Simulation summary

Compound, Theory, Total net Bader charge summed over the adsorbate atoms [e], Adsorption-induced work function shift Δφ for a surface area of 1.2 nm² per adsorbate [eV], Highest adsorbate normal-mode frequency (harmonic approximation) [cm-1]
MoBr2 adsorbed on Mo(111), rev-vdW-DF2, -0.71, 0.37, 224